DFT results

Q: What does transition-state theory on rev-vdW-DF2//r2SCAN+rVV10 (no better than guessing on published processes) give for the initial uptake of tricarbonyl(trimethylenemethane)ruthenium after the inhibitor acetic acid (100 Pa; a layer with a one-molecule gap in each cell wherever it stays) on Cu2O(100) representing native copper oxide (bridging OH density 5.6 nm⁻²) versus a-SiO2 (OH density 4.1 nm⁻²) (precursor at 10 Pa) (remark: this method missed its lab check on sticking probabilities; first steps on ideal surfaces, not a film's selectivity; one patch of a glass that a learned potential made; the limits are for a further step that takes 1 s or no time; the reference surface relaxed to a lower form; the slab has a lower form; this approach missed its lab check on selectivity; uptake on oxidised Cu is rough)?
A: The lower limit of log10 of the uptake rate on oxidised Cu over that on SiO2 (150 °C) is -9.6 and the upper limit of log10 of the uptake rate on oxidised Cu over that on SiO2 (150 °C) is -6.4.

Q: What does vdW-DF2 give for benzaldehyde adsorbed on TiN(111), with a full layer of O in the places of the next N, and H on one O in three (coverage 1.08 per nm², intact) (remark: not checked against measurements; an idealized termination; a bond of the surface opens)?
A: The adsorption energy (negative if bound) is -1.23 eV.

Task: estimate the PBEsol on rescaled r2SCAN geometries result for interstitial hydrogen (H_i) in hexagonal Hf (hafnium metal) [P63/mmc] (another low site, H next to 6 Hf, 2.23 Å from the nearest ideal Hf site) (remark: not checked against measurements).
Answer: relative energy (above r2SCAN's most stable site, which has H next to 4 Hf; without zero-point energy) 0.06 eV

Task: estimate the RPBE on rescaled rev-vdW-DF2 geometries result for S-substituted NbSi2(10-12) (Si-terminated, one Si → S, site depth 0.4 Å) (remark: the same calculation in rev-vdW-DF2 missed its lab check on pure metals).
Answer: substitution energy (S taken from gaseous H2S minus H2, Si returned to solid Si) -0.88 eV and segregation energy (from the like site 4.1 Å deep, negative if this site is favored) -1.81 eV

Q: What does RPBE on rescaled r2SCAN geometries give for a free-standing 1.89 nm thick (111) film of Al3Sc [Pm-3m] (8 atomic layers, with 3.5 N atoms/nm² adsorbed in an ordered layer on the top face, 300 K, current along [10-1]) (remark: not checked against measurements)?
A: The ballistic conductance per width is 8.46 G₀/nm, the ballistic conductance per cross-sectional area is 0.343 ×10¹⁵ S/m², the ratio to the bulk's ballistic conductance per area is 0.611, the ratio to the bulk's conductivity (at the same constant relaxation time) is 0.339 and the ratio to the clean film's ballistic conductance (along the same crystal direction) is 0.905.

Task: estimate the HSE06 on r2SCAN+rVV10 geometries result for an m-HfO2 (001) slab in vacuum (P21/c, 6 cation layers) (with 2 HCl taken up on each face per 26 Å² cell) (remark: not checked against measurements; sensitive to the arrangement of H; the k-mesh can miss a band edge).
Answer: electron affinity (from the bulk band edge, mean of both faces) 4.04 eV

Task: estimate the r2SCAN + Boltzmann transport with electron-phonon scattering result for orthorhombic Nb3B4 [Immm] (axes a < b < c) (remark: this method missed its lab check on Hall coefficients for a constant mean free path).
Answer: ordinary weak-field Hall coefficient at 295 K (negative if electron-like) (field along a) -2.95 ×10⁻¹⁰ m³/C, ordinary weak-field Hall coefficient at 295 K (negative if electron-like) (field along b) -0.131 ×10⁻¹⁰ m³/C, ordinary weak-field Hall coefficient at 295 K (negative if electron-like) (field along c) -0.965 ×10⁻¹⁰ m³/C, ordinary weak-field Hall coefficient at 295 K (negative if electron-like) (averaged over directions) -1.35 ×10⁻¹⁰ m³/C and phonon-limited Hall mobility at 295 K (from the means over directions) 14 cm²/(V s)

Q: What does TASK give for interstitial H near the interface of amorphous SiO2 on amorphous InGaZnO4 (0.9 Å into the amorphous InGaZnO4 from interface 1, bonded to 1 O at charge +1, bonded to 2 Ga at charge -1) (remark: one site in one model; shallow levels aren't counted)?
A: The stable charge across the gap of amorphous InGaZnO4 is 1 e.

Task: estimate the r2SCAN-D4//ωB97X-D3(BJ) result for the gas-phase dissociative electron attachment e⁻ + SiH2(NHMe2) → SiH(NHMe2)⁻ (as loosely held pieces) + H (remark: not checked against measurements).
Answer: thermochemical threshold energy at 0 K 2.87 eV

Q: What does r²SCAN give for column-ordered Sc-substituted GaN (25% of cations, whole columns along c) in the layered hexagonal structure with the buckling fixed at zero (stress-free, Ga36Sc12N48 cell)?
A: The lattice constant a is 3.420 Å and the lattice constant c is 4.583 Å.

Task: estimate the r2SCAN+rVV10 result for a free-standing (001) film of 2 cation layers cut from tetragonal (P42/nmc) ZrO2 (indexed on a 3.6 × 3.6 × 5.2 Å cell, with 2 × (O replaced by 2 F) on each face per 26 Å² cell) (remark: not checked against measurements; the film left that phase as it relaxed, and what it became depends on the search).
Answer: excess stress per face along the cell's 5.08 Å edge (positive if tensile) -2.22 N/m, excess stress per face perpendicular to the cell's 5.08 Å edge (positive if tensile) 0.48 N/m and magnitude of the shear excess stress per face along the cell's 5.08 Å edge 0.01 N/m

Task: estimate the LAK on r2SCAN geometries result for an O atom (bonded to 1 Ga and 2 Zn; 3.81 Å from the defect) at an O vacancy (charge 0; the missing O was bonded to 1 In, 2 Ga and 1 Zn; nearest metals Zn at 1.5 Å, Ga at 1.7 Å, Ga at 2.3 Å, In at 2.4 Å and Ga at 3.7 Å) in amorphous InGaZnO4 of low density (5.53 g/cm³) (remark: such values missed their lab check; a learned potential made the glass; the sign means little, as η is near 1).
Answer: quadrupole coupling C_Q of ¹⁷O -3.48 MHz